Simulation summary

DD-PBE0 on HSE06 geometries predicts that the (Au_{Si}–Liᵢ) defect complex in diamond cubic silicon (charge +1, spin 3/2, about C3v symmetry, nucleus: Si with 3 Si at 2.35 to 2.38 Å, 1 Au at 2.47 Å and 1 Li at 2.77 Å, 2.47 Å from the atom with the most spin, mean of 3 alike) (remark: the ground state is unsure; the isotropic part lacks core polarization) has an isotropic ²⁹Si hyperfine coupling a of -25.4 MHz and an axial ²⁹Si hyperfine coupling b (A∥ = a + 2b) of -9.27 MHz. PBEsol on HSE06 geometries predicts that an Ag_{Si} center in 3C-silicon carbide [F4̄3m] (3C polytype, charge -2, spin 1/2, about C3v symmetry, nucleus: Si with 4 C at 1.84 to 1.91 Å, 1.84 Å from the atom with the most spin, mean of 3 alike) (remark: a mean over unlike nuclei or directions; the isotropic part lacks core polarization) has an isotropic ²⁹Si hyperfine coupling a of 13.5 MHz and an axial ²⁹Si hyperfine coupling b (A∥ = a + 2b) of -0.04 MHz.